Computed values

formula  method  remark  result
CaCu5-type LaCu5  r²SCAN+SOC  not checked against measurements; the phonons aren't converged  λe-ph 0.514; λtr (∥ a) 0.503; λtr,c 0.596; logarithmic average phonon frequency ω_log 10.8 meV
Ti(N(CH3)2) adsorbed on Si-terminated C49-TiSi2(021) (axes a < c < b)  optB88-vdW//rev-vdW-DF2  the same calculation in rev-vdW-DF2 missed its lab check  formation energy ΔEf with respect to solid titanium and gaseous CH4, NH3 and H2 -0.11 eV